Simulation summary

Calculations on a (10-10) slab of 2H-SiGe (6.8 Å layer with hydrogen surface passivation) with GGA-PBEsol yield an ionization potential of 4.53 eV.
With PBE+D3, we obtain for a (10-10) slab of Mg3Zn2CdO6 in No. 157 (14.9 Å thick) an ionization potential of 5.86 eV.
Calculations on a (11-20) slab of CuInSSe in No. 156 (6.0 Å thick) with GGA-PBE yield an ionization potential of 5.01 eV.
Calculations on the (111) surface of PbF2 in Fm-3m (6.9 Å film) with HSE yield an ionization potential of 7.62 eV.
Calculations on a (0001) slab of SiSn in No. 194 (20.7 Å layer with hydrogen surface passivation) with HSE06@PBE yield an ionization potential of 4.74 eV.
Calculations on a (11-20) slab of MgGeN2 in No. 156 (9.6 Å thick) with HSE06@PBE yield an ionization potential of 5.72 eV.
With PBE+D3, we obtain for a (010) slab of Li4GeSiS6 in No. 8 (11.8 Å thick) an ionization potential of 6.05 eV.
Calculations on a neutral W vacancy (V_W) in a sheet of WS2 (36-atom supercell) with GGA-PBEsol yield an ionization potential of 5.66 eV.
Calculations on a (10-10) slab of AlIn2Ga3As6 in No. 157 (12.3 Å thick) with GGA-PBEsol yield an ionization potential of 4.99 eV.
With GGA-PBE, we obtain for a (110) slab of KRbAu2 in No. 225 (5.8 Å thick) an ionization potential of 3.48 eV.
Calculations on a (110) slab of rocksalt BaSe in No. 225 (13.9 Å thick) with GGA-PBE yield an ionization potential of 3.87 eV. Experiment gives BaSe (cubic, Fm-3m) an ionisation energy of 4.7 eV (298 K, photoelectric threshold).
Calculations on a (100) slab of GeSiO4 in No. 31 (4.1 Å thick) with PBE+D3(BJ) yield an ionization potential of 7.08 eV.